Calculated properties

Compound	Space group	System	Functional	Calculated lowest direct bandgap [eV]
Ti2CaBaO6	Pmm2	+4.5% axial strain along [010] at fixed cross-section	HSE03	3.413
YSeH	P-6m2	+1.5% biaxial strain in the (0001) plane	PBE0@PBE	3.440